Sr$_2$CaIn$_2$As$_4$ in P$\bar{1}$, neutral O interstitial (O$_{\mathrm{i}}$), 36 atoms per supercell, pure elements as reference by AM05 (remark: doubtful: it includes the strain energy of another functional's geometry) -> E$_{form}$ -1.99 eV
tetragonal barium titanium oxide in P4mm, Ba-site Sr (Sr$_{\mathrm{Ba}}$), 1 of 8 replaced by HISS+SOC -> theoretical largest spacing between adjacent energy levels near the Fermi level 4.115 eV, theoretical energy of the lowest unoccupied state relative to the highest occupied state 4.115 eV; vs lab value: BaTiO3 (P4mm): band gap 3.3 eV (n-type)
GaAl3P2Sb2 in Cm, (010) surface, 10.3 Å film by AM05 -> IP 4.95 eV
HfCuZn in P$\bar{6}$m2 by r²SCAN -> lattice constant a 4.253 Å, lattice parameter c 3.008 Å, theoretical density 10.83 g/cc, mean distance to the closest neighbouring atom 2.597 Å, shortest interatomic distance 2.455 Å
Y2Ni2Sn, (100) film, about 7 Å thick (on the ordered crystal's own axes), with Ir for the outermost Ni by BEEF-vdW -> theoretical electronic band gap 0.00 eV
Pt$_2$AuSn$_6$ in P$\bar{3}$1m by SevenNet-l3i5 (machine-learned potential) -> V/N 25.5 Å3/atom
Hf$_5$Co$_2$Au in I4/mcm, neutral antisite Au on the Co sublattice (Au$_{\mathrm{Co}}$), 32 atoms per supercell, pure elements as reference by SevenNet-l3i5 (machine-learned potential) -> E$_{form}$ 0.23 eV
TiZnGa(11$\bar{2}$0) slab in P$\bar{6}$m2, t$_{film}$ = 12.5 Å by HSEsol -> work function φ 4.74 eV
RbScO2, (110) film, about 10 Å thick (on the ordered crystal's own axes) by HSE06 -> IP 5.17 eV
MgSc$_3$Fe$_2$(101) slab in P4/mmm, t$_{film}$ = 11.9 Å by PBEsol -> surface formation energy 1.67 J/m2
Mg$_5$Zn$_3$O$_8$ in F222 by HISS -> theoretical largest spacing between adjacent energy levels near the Fermi level 5.699 eV, theoretical energy of the lowest unoccupied state relative to the highest occupied state 5.699 eV
NbRh in Pmma by r²SCAN -> lattice constant a 13.68 Å, lattice constant b 2.840 Å, lattice parameter c 4.833 Å
La$_6$Co$_2$Pd in P$\bar{3}$1m by PET-OMat-S (machine-learned potential) -> c$_{44}$ 5.61 GPa, ν$_H$ 0.331, longitudinal wave speed c$_L$ in a polycrystal 2.347 km s⁻¹, transverse sound velocity v$_t$ of the polycrystalline aggregate 1.180 km s⁻¹, elastic-constant Debye temperature T$_D$ 123.3 K
Ca4YSe5 in I4/mmm, (100) surface, 8.2 Å film by r²SCAN -> surface formation energy 0.92 J/m2
MgAg$_2$GeS$_4$ in I$\bar{4}$, S-site Se (Se$_{\mathrm{S}}$), 1 of 16 replaced by HSE06 -> lattice constant a 5.791 Å, lattice parameter c 10.87 Å, ⟨d$_{NN}$⟩ (dopant site, 4-fold coordination) 2.560 Å, ΔV/V (per-atom volumes) 0.894 %
SrAgCrTe$_3$(001) slab in P2$_1$/m, t$_{film}$ = 9.4 Å by PBEsol+SOC -> work function φ 5.02 eV
Sr7Ca3 in C2/m by PET-OMAD-S (machine-learned potential) -> formation energy from the elements 0.01 eV per atom
In$_2$AlP$_3$(010) slab in Cm, t$_{film}$ = 6.1 Å by HSE12 -> EA 4.59 eV
PtFr$_2$Cl$_6$ in #225, Se$_{\mathrm{Cl}}$ defect, 1 out of 24 by BEEF-vdW -> total spin moment m$_s$ of the cell 1 μ_B, largest atomic spin magnetic moment 0.516 μ_B
scheelite-type hafnium germanate, Ge-site Au (Au$_{\mathrm{Ge}}$), 1 of 4 replaced by RS-DDH -> theoretical largest spacing between adjacent energy levels near the Fermi level 2.716 eV, theoretical energy of the lowest unoccupied state relative to the highest occupied state 2.716 eV, total spin moment m$_s$ of the cell 1 μ_B, largest atomic spin magnetic moment 0.380 μ_B
Ca2SnO4 in Pbam, Sc substituting for Ca, 1 in 8 by r²SCAN -> lattice constant a 5.701 Å, lattice constant b 9.668 Å, lattice parameter c 3.281 Å, ⟨d$_{NN}$⟩ (dopant site, 7-fold coordination) 2.290 Å, ΔV/V (per-atom volumes) -0.776 %
La$_8$As$_3$P$_3$N in R$\bar{3}$m, P-site S (S$_{\mathrm{P}}$), 1 of 6 replaced by r²SCAN -> near-Fermi-level density of states (DOS, window half-width ≈ 0.4 eV) 0.566 states/eV per atom
Ni$_3$Fe in P4/mmm, Ni-site Li (Li$_{\mathrm{Ni}}$) (next to 12 Ni), 1 of 24 replaced by SevenNet-0 (machine-learned potential) -> substitution energy -0.31 eV
HfNbSnS$_6$ in P312 by r2SCAN+D3(BJ) -> lattice constant a 6.292 Å, lattice parameter c 5.770 Å, theoretical density 4.890 g/cc, mean distance to the closest neighbouring atom 2.499 Å, average interlayer distance d 5.770 Å
LaZrTe3 in C2/m, Hf substituting for Zr, 1 in 6 by r2SCAN+D3(BJ)-ATM -> near-Fermi-level density of states (DOS, window half-width ≈ 0.4 eV) 0.515 states/eV per atom
Cs$_4$Na$_4$Tl$_4$Bi$_3$Sb in R3m by HSE06 -> hole effective mass m$_h$* harmonically averaged over directions 0.377 m_0, mixing enthalpy with respect to R3m CsNaTlBi and R3m CsNaTlSb 0.395 meV atom⁻¹
PbSnTe$_2$(11$\bar{2}$0) slab in R3m, t$_{film}$ = 6.6 Å by PBEsol -> theoretical electronic band gap 0.29 eV
Mg$_2$Cd$_4$S$_4$TeSe in Cm by BEEF-vdW (remark: doubtful: it includes the strain energy of another functional's geometry) -> mixing enthalpy with respect to P3m1 MgCd$_2$S$_2$Te and P3m1 MgCd$_2$S$_2$Se 2.007 meV atom⁻¹
HfTi$_9$Ge$_6$ in P312, Ge-site As (As$_{\mathrm{Ge}}$), 1 of 12 replaced by PBEsol -> substitution energy -0.56 eV
Ni$_2$GaGe$_2$(100) slab in Pmmn, t$_{film}$ = 6.0 Å by PBEsol -> surface formation energy 1.03 J/m2
CsYbI$_3$(001) slab in Pnma, t$_{film}$ = 4.2 Å by BEEF-vdW (remark: doubtful: it includes the strain energy of another functional's geometry) -> surface formation energy 0.23 J/m2
CoSeS in P3m1 by HSE06 -> theoretical electronic band gap 0.00 eV